{"compound": "Ru4CoIr4", "space_group": "Imm2", "method": "HSE06 hybrid DFT", "remark": "doubtful: it includes the strain energy of another functional's geometry", "energy relative to the composition-weighted average of Ir4Co5 and Ir4Ru5 in their I4/mmm forms [meV per atom]": 114.6}